In3Pd4Sr2Ge (P-4m2, #115)
functional: r2SCAN meta-GGA
interband imaginary permittivity ε″ at 3 eV: 4.9
interband imaginary permittivity ε″ at 5 eV: 5.1

RhRu3Y4 (P4/mmm, #123)
functional: r2SCAN meta-GGA
interband imaginary permittivity ε″ at 3 eV: 9.4
interband imaginary permittivity ε″ at 5 eV: 10

Zn2AuZr (F-43m, #216)
functional: r2SCAN meta-GGA
interband imaginary permittivity ε″ at 0.5 eV: 1.4
interband imaginary permittivity ε″ at 0.75 eV: 4.1
interband imaginary permittivity ε″ at 1 eV: 14
interband imaginary permittivity ε″ at 1.25 eV: 20
interband imaginary permittivity ε″ at 1.5 eV: 25
interband imaginary permittivity ε″ at 2 eV: 18

Ni3La4C5 (C2/m, #12)
functional: r2SCAN meta-GGA
interband imaginary permittivity ε″ at 3 eV: 7.7
interband imaginary permittivity ε″ at 5 eV: 6.4

Ag12Ca (I4/mmm, #139)
functional: r2SCAN meta-GGA
interband imaginary permittivity ε″ at 3 eV: 1.3
interband imaginary permittivity ε″ at 5 eV: 4.1

Al2HgLi8 (R-3m, #166)
functional: r2SCAN meta-GGA
interband imaginary permittivity ε″ at 0.5 eV: 75
interband imaginary permittivity ε″ at 0.75 eV: 41
interband imaginary permittivity ε″ at 1 eV: 22
interband imaginary permittivity ε″ at 1.25 eV: 16
interband imaginary permittivity ε″ at 1.5 eV: 8.0
interband imaginary permittivity ε″ at 2 eV: 3.0

InPtPdLa (P-6m2, #187)
functional: r2SCAN meta-GGA
interband imaginary permittivity ε″ at 3 eV: 11
interband imaginary permittivity ε″ at 5 eV: 8.0

Au2ZrY (Amm2, #38)
functional: r2SCAN meta-GGA
interband imaginary permittivity ε″ at 3 eV: 7.7
interband imaginary permittivity ε″ at 5 eV: 7.4

AlCaGe (P-6m2, #187)
functional: r2SCAN meta-GGA
interband imaginary permittivity ε″ at 0.5 eV: 0.00
interband imaginary permittivity ε″ at 0.75 eV: 0.01
interband imaginary permittivity ε″ at 1 eV: 6.8
interband imaginary permittivity ε″ at 1.25 eV: 21
interband imaginary permittivity ε″ at 1.5 eV: 9.3
interband imaginary permittivity ε″ at 2 eV: 7.2

Ga2AgTe4 (P-42m, #111)
functional: r2SCAN+rVV10
interband imaginary permittivity ε″ at 3 eV: 5.7
interband imaginary permittivity ε″ at 5 eV: 11

ordered SrIn2.5Ga1.5 (P-4m2, #115)
functional: r2SCAN meta-GGA
interband imaginary permittivity ε″ at 3 eV: 18
interband imaginary permittivity ε″ at 5 eV: 3.8

In2IrLa4 (C2/m, #12)
functional: r2SCAN meta-GGA
interband imaginary permittivity ε″ at 3 eV: 9.3
interband imaginary permittivity ε″ at 5 eV: 9.9

CoWB (P21/m, #11)
functional: r2SCAN meta-GGA
interband imaginary permittivity ε″ at 0.5 eV: 55
interband imaginary permittivity ε″ at 0.75 eV: 41
interband imaginary permittivity ε″ at 1 eV: 38
interband imaginary permittivity ε″ at 1.25 eV: 35
interband imaginary permittivity ε″ at 1.5 eV: 39
interband imaginary permittivity ε″ at 2 eV: 33

In2Pd5La (Immm, #71)
functional: r2SCAN meta-GGA
interband imaginary permittivity ε″ at 3 eV: 12
interband imaginary permittivity ε″ at 5 eV: 6.3

Sr2Pd3Al4Si (P-4m2)
functional: r2SCAN meta-GGA
interband imaginary permittivity ε″ at 0.5 eV: 72
interband imaginary permittivity ε″ at 0.75 eV: 46
interband imaginary permittivity ε″ at 1 eV: 36
interband imaginary permittivity ε″ at 1.25 eV: 27
interband imaginary permittivity ε″ at 1.5 eV: 20
interband imaginary permittivity ε″ at 2 eV: 18

AlAuAg (P-6m2, #187)
functional: r2SCAN meta-GGA
interband imaginary permittivity ε″ at 3 eV: 10
interband imaginary permittivity ε″ at 5 eV: 3.6

ZnMg4Ca (Pmma, #51)
functional: r2SCAN meta-GGA
interband imaginary permittivity ε″ at 3 eV: 4.8
interband imaginary permittivity ε″ at 5 eV: 2.1

Ir6TaZr (P4/mmm, #123)
functional: r2SCAN meta-GGA
interband imaginary permittivity ε″ at 3 eV: 30
interband imaginary permittivity ε″ at 5 eV: 13

Rh4YLa (F-43m, #216)
functional: r2SCAN meta-GGA
interband imaginary permittivity ε″ at 0.5 eV: 77
interband imaginary permittivity ε″ at 0.75 eV: 71
interband imaginary permittivity ε″ at 1 eV: 56
interband imaginary permittivity ε″ at 1.25 eV: 54
interband imaginary permittivity ε″ at 1.5 eV: 46
interband imaginary permittivity ε″ at 2 eV: 25

CoZrSc2 (P4/mmm, #123)
functional: r2SCAN meta-GGA
interband imaginary permittivity ε″ at 3 eV: 14
interband imaginary permittivity ε″ at 5 eV: 7.0

NaCl-type protactinium mononitride
functional: r2SCAN meta-GGA
interband imaginary permittivity ε″ at 3 eV: 5.0
interband imaginary permittivity ε″ at 5 eV: 10

Ni2ZnGa2 (P4/mbm)
functional: r2SCAN meta-GGA
interband imaginary permittivity ε″ at 0.5 eV: 44
interband imaginary permittivity ε″ at 0.75 eV: 20
interband imaginary permittivity ε″ at 1 eV: 13
interband imaginary permittivity ε″ at 1.25 eV: 20
interband imaginary permittivity ε″ at 1.5 eV: 28
interband imaginary permittivity ε″ at 2 eV: 26

Al6Hf6N (Fd-3m, #227)
functional: r2SCAN meta-GGA
interband imaginary permittivity ε″ at 3 eV: 17
interband imaginary permittivity ε″ at 5 eV: 9.5

Ta6RhSb (Pm-3)
functional: r2SCAN meta-GGA
interband imaginary permittivity ε″ at 3 eV: 18
interband imaginary permittivity ε″ at 5 eV: 13

Zn4Ca2Ge3Si (P-4m2, #115)
functional: r2SCAN meta-GGA
interband imaginary permittivity ε″ at 0.5 eV: 33
interband imaginary permittivity ε″ at 0.75 eV: 19
interband imaginary permittivity ε″ at 1 eV: 12
interband imaginary permittivity ε″ at 1.25 eV: 8.0
interband imaginary permittivity ε″ at 1.5 eV: 7.5
interband imaginary permittivity ε″ at 2 eV: 19

Bi3Pt2Te (P-3m1, #164)
functional: r2SCAN+rVV10
interband imaginary permittivity ε″ at 3 eV: 12
interband imaginary permittivity ε″ at 5 eV: 5.6

AuPt3Pd (C2/m, #12)
functional: r2SCAN meta-GGA
interband imaginary permittivity ε″ at 3 eV: 9.2
interband imaginary permittivity ε″ at 5 eV: 5.1

LaSr2BaSe4 (P2/m, #10)
functional: r2SCAN+rVV10
interband imaginary permittivity ε″ at 3 eV: 0.21
interband imaginary permittivity ε″ at 5 eV: 5.5

Sc4NbZn5 (P4/mmm)
functional: r2SCAN meta-GGA
interband imaginary permittivity ε″ at 3 eV: 14
interband imaginary permittivity ε″ at 5 eV: 6.8

Sc3Ni7Si4 (C2/m)
functional: r2SCAN meta-GGA
interband imaginary permittivity ε″ at 0.5 eV: 86
interband imaginary permittivity ε″ at 0.75 eV: 52
interband imaginary permittivity ε″ at 1 eV: 32
interband imaginary permittivity ε″ at 1.25 eV: 26
interband imaginary permittivity ε″ at 1.5 eV: 24
interband imaginary permittivity ε″ at 2 eV: 21

Zn5Mg2 (Ibam, #72)
functional: r2SCAN meta-GGA
interband imaginary permittivity ε″ at 3 eV: 9.5
interband imaginary permittivity ε″ at 5 eV: 1.8

CaLa (P-3m1)
functional: r2SCAN meta-GGA
interband imaginary permittivity ε″ at 3 eV: 6.5
interband imaginary permittivity ε″ at 5 eV: 2.6